Simulation summary

formula, symmetry, method, remark, result
CsZnBr3, C2/m, r2SCAN+rVV10, -, mean Bader charge (Cs) 0.86 e; mean Bader charge (Zn) 1.01 e; mean Bader charge (Br) -0.62 e
Ba1 Br8 Cs6, R-3, r2SCAN+rVV10, -, calculated band gap 4.69 eV
Bi1 Br2 O2 Sm1, P4mm, hybrid DFT (HSE06), 4f levels left out, calculated least direct gap 3.61 eV
ordered Ba0.5Ca0.5HPO4, P21/c, DFT (r2SCAN), -, gap slope with pressure 100 meV/GPa; calculated gap slope with log volume -6.28 eV; calculated least direct gap slope with log volume -6.28 eV; hydrostatic bulk modulus 62.6 GPa